With r2SCAN meta-GGA, we obtain for Si<sub>17</sub>As<sub>12</sub>(311) surface in F-43m (remark: may be polar) a surface energy γ of 0.57 J/m^2. Calculations on Mg<sub>2</sub>TaO<sub>4</sub> in P1 with r2SCAN meta-GGA yield a formation energy from the elements of -2.90 eV per atom. Calculations on Cu<sub>2</sub>RhO<sub>2</sub>F in P6<sub>3</sub>/mmc with r2SCAN meta-GGA yield a maximum on-site magnetic moment of 0.25 Bohr magnetons, a J<sub>s</sub> of 0.01 T, an unsigned degree of spin polarisation at E<sub>F</sub> of 27 % and an energy advantage of parallel spin alignment over the best alternative arrangement of 6 meV per magnetic atom. With r2SCAN+U, we obtain for CuTi<sub>2</sub>MoO<sub>6</sub> in P-1 a maximum on-site magnetic moment of 1.67 Bohr magnetons and a J<sub>s</sub> of 0.00 T. Calculations on BaVS<sub>3</sub> (barium vanadium sulfide) in Cmcm (double counting: following, bands: r2scan, kelvin: 600) with r2SCAN+DMFT at 600 K, paramagnetic yield a paramagnetic bandgap E<sub>g</sub> calculated with DMFT of 0.0 eV, a largest long-lived local moment along one axis in paramagnetic DMFT of 0.90 Bohr magnetons and a largest instantaneous local magnetic moment along one axis from DMFT of 1.83 Bohr magnetons. Calculations on GeSiSe4 in Pmna with r2SCAN+rVV10 yield a V/N of 26.5 Å3/atom. Calculations on IrAsO<sub>5</sub> in P2<sub>1</sub>2<sub>1</sub>2<sub>1</sub> with r2SCAN+rVV10 yield a V/N of 12.2 Å3/atom. With PBEsol+DMFT at 600 K with a fixed double counting, we obtain for ErCrCoSi<sub>2</sub> in Cmme (remark: 4f levels left out) a magnetic-ion character at the poorer band edge in DMFT, set to 0 if gapless or if a wide band determines the gap of 0.00 %. With r2SCAN+U, we obtain for LuCuCo<sub>2</sub>O<sub>4</sub> in P-3m1 a total magnetic moment per atom of 0.00 Bohr magnetons per atom. With r2SCAN meta-GGA, we obtain for Na3AgPd2Te4 in Cm a V/N of 26.3 Å3/atom. Calculations on KNbSe2 in P63/mmc with r2SCAN meta-GGA yield a total magnetic moment per atom of 0.00 Bohr magnetons per atom. Calculations on ScW<sub>2</sub>Ge in I4<sub>1</sub>/amd with r2SCAN meta-GGA yield a theoretical bandgap energy of 0.00 eV. With r2SCAN meta-GGA, we obtain for Mn<sub>4</sub>Pt<sub>2</sub>Cu<sub>2</sub>N in P4/mmm a maximum on-site magnetic moment of 3.54 Bohr magnetons, a J<sub>s</sub> of 0.00 T, an unsigned degree of spin polarisation at E<sub>F</sub> of 0.00 % and an energy advantage of parallel spin alignment over the best alternative arrangement of -90 meV per magnetic atom. With r2SCAN+U, we obtain for CrVO<sub>4</sub> (chromium vanadate) in Pmn2<sub>1</sub> a theoretical minimum direct band gap of 0.77 eV. Calculations on NiCoSe4 in P2/m with r2SCAN meta-GGA yield a formation energy from the elements of -0.32 eV per atom. Calculations on Y<sub>2</sub>FeS<sub>5</sub> in P2<sub>1</sub>/c with HSE06+D3 yield a total magnetic moment per atom of 0.00 Bohr magnetons per atom.